Q: What does r²SCAN+rVV10 give for NiHf2GeTe5 in R-3m (element: Ni)?
A: The average binding energy per Ni atom in the voids is 0.21 eV, the volumetric swelling on nickel uptake is 4.6 % and the nickel uptake in atoms per formula unit is 1.